Compound & Space group & Functional & Result \\
\hline
C₆H₄BrNO & P2₁, monoclinic & rVV10 & formation energy -0.03 eV/atom \\
CrV2Te4 & C2/m & PBEsol & net magnetic moment 0.50 μB/atom \\